First-principles data

With r2SCAN on r2SCAN+rVV10 geometries, we obtain for free-standing wz-ZnO(101̄0) (bulk space group P6_3mc, thickness of 6 cation layers) ((2×1) surface supercell, unpassivated, 1 In_Zn + 1 N_O per 34 Å², dopants in the subsurface (second) cation layer) (remark: not checked against measurements) a solution energy (taking up bixbyite In2O3 and NH3 and giving off wurtzite ZnO and H2O) of 2.059 eV per In and a ΔE_vac(doped) − ΔE_vac(undoped) with ΔE_vac taken as dopant-side face minus far face of 0.00 eV.